DFT results

Task: estimate the PBE+D3(BJ) result for hexagonal Ga1 In1 S1 Se1 in P6̄m2 (-1% [11̄00] uniaxial strain).
Answer: min. optical phonon freq. at Γ (imag. as negative) 17.00 cm^-1

Task: estimate the SevenNet-l3i5 (machine-learned potential) result for rhombohedral Hf2 Se10 Ti1 Zr2 in R3̄m (remark: doubtful: it relaxed to a cell whose proportions differ from the given one's by over 8%).
Answer: min. optical phonon freq. at Γ (imag. as negative) -32.95 cm^-1

Task: estimate the SevenNet-0 (machine-learned potential) result for trigonal Cl1 I2 Na3 in P3̄m1.
Answer: min. optical phonon freq. at Γ (imag. as negative) 39.65 cm^-1

Task: estimate the PET-OMat-S (machine-learned potential) result for HfZr2TiN4 in Pmm2.
Answer: min. optical phonon freq. at Γ (imag. as negative) 146.0 cm^-1

Q: What does PET-OMat-S (machine-learned potential) give for trigonal S (elemental sulfur) in P3₂21?
A: The min. optical phonon freq. at Γ (imag. as negative) is 25.62 cm^-1.

Q: What does PET-OMAD-S (machine-learned potential) give for cubic WO₃ (tungstia) in Pm3̄m (-1.5% [110] uniaxial strain)?
A: The min. optical phonon freq. at Γ (imag. as negative) is -201.9 cm^-1.

Task: estimate the GFN1-xTB (tight binding) result for orthorhombic Al1 As2 Ga2 P1 in Imm2.
Answer: min. optical phonon freq. at Γ (imag. as negative) 63.61 cm^-1

Q: What does SCAN give for half-Heusler HfNiSi?
A: The min. optical phonon freq. at Γ (imag. as negative) is 242.2 cm^-1.

Task: estimate the MACE-MPA-0 (machine-learned potential) result for tetragonal BiScO₃ (bismuth scandium oxide) in P4mm (at a pressure of 8 GPa).
Answer: min. optical phonon freq. at Γ (imag. as negative) -112.4 cm^-1

Task: estimate the MACE-MPA-0 (machine-learned potential) result for cubic Na3SbSe4 in I-43m (-1% biaxial strain in the (001) plane).
Answer: min. optical phonon freq. at Γ (imag. as negative) 55.32 cm^-1

Q: What does PET-OMat-S (machine-learned potential) give for L12 TaIr3 in Pm-3m?
A: The min. optical phonon freq. at Γ (imag. as negative) is 120.7 cm^-1.

Task: estimate the PET-OMat-S (machine-learned potential) result for trigonal Ga2 P1 Sb1 in P3m1.
Answer: min. optical phonon freq. at Γ (imag. as negative) 50.10 cm^-1